Simulation summary

Q: What does HSE06 ΔSCF on r2SCAN geometries give for Ca on Al's site next to F on O's site in α-Al2O3 (space group R-3c) (charge -2, atom: F with 2 Al at 1.79 to 2.02 Å, 1 Ca at 2.18 Å and 4 O at 2.19 to 2.33 Å, part of the defect) (remark: such values missed their lab check, which had only other elements)?
A: The core-level F 1s binding-energy shift (relative to F on O's site at charge +1) is -4.28 eV.

Task: estimate the r2SCAN ΔSCF result for a pair made of a F interstitial defect and Y incorporated on the Zr sublattice in monoclinic ZrO2 (space group P2_1/c, #14) (charge -2, atom: F with 2 Zr at 2.22 to 2.28 Å, 7 O at 2.35 to 2.78 Å and 1 Y at 2.43 Å, part of the defect) (remark: such values missed their lab check, which had only other elements).
Answer: core-level F 1s binding-energy shift (relative to F on O's site at charge +1) -2.01 eV, initial-state part of the F 1s shift (relative to F on O's site at charge +1) -1.89 eV and final-state (screening) part of the F 1s shift (relative to F on O's site at charge +1) -0.12 eV

Q: What does r2SCAN ΔSCF on r2SCAN+rVV10 geometries give for an F atom (bonded to Hf of the surface) of reacted SF4 (split into F3S (on Hf and O) and F (on Hf)) on bare monoclinic HfO2(-111) (coverage 0.76 per nm²) (remark: not checked against measurements; other products may be lower)?
A: The core-level F 1s binding-energy shift (relative to F bonded to S in gaseous SF4, a mean over 4 such atoms) is -4.60 eV, the initial-state part of the F 1s shift (relative to F bonded to S in gaseous SF4, a mean over 4 such atoms) is -2.84 eV and the final-state (screening) part of the F 1s shift (relative to F bonded to S in gaseous SF4, a mean over 4 such atoms) is -1.76 eV.

Q: What does HSE06 ΔSCF on r2SCAN+rVV10 geometries give for an F atom (bonded to Al of the surface) of reacted CF2 (split into C (on Al and N) and 2 × F (on Al)) on AlN(0001) surface with three F atoms per four surface Al atoms (coverage 1.00 per nm²) (remark: not checked against measurements; the slab has an unscreened polarization field; other products may be lower)?
A: The core-level F 1s binding-energy shift (relative to F bonded to C in gaseous CF2) is -4.91 eV.

Q: What does r2SCAN ΔSCF on r2SCAN+rVV10 geometries give for an F atom (in C4F2; bonded to C; F-C 1.35 Å) of reacted hexafluorobutadiene (split into 4 × F (on Ta) and C4F2 (on Ta)) on bare Ta(110) (coverage 0.81 per nm²) (remark: not checked against measurements; other products may be lower)?
A: The core-level F 1s binding-energy shift (relative to F bonded to C in gaseous C4F6, F-C 1.35 Å, after adding the adsorbate-free surface's work function) is -2.94 eV, the initial-state part of the F 1s shift (relative to F bonded to C in gaseous C4F6, F-C 1.35 Å, after adding the adsorbate-free surface's work function) is -0.05 eV and the final-state (screening) part of the F 1s shift (relative to F bonded to C in gaseous C4F6, F-C 1.35 Å, after adding the adsorbate-free surface's work function) is -2.89 eV.